First-principles data

AlMn10N20Si9 (space group #1) / r²SCAN / density 4.35 g/cm3 / formation energy with respect to competing phases 25 meV per atom / E_coh per atom 5.37 eV/atom / total density of states (TDOS) at EF 0.17 per eV per atom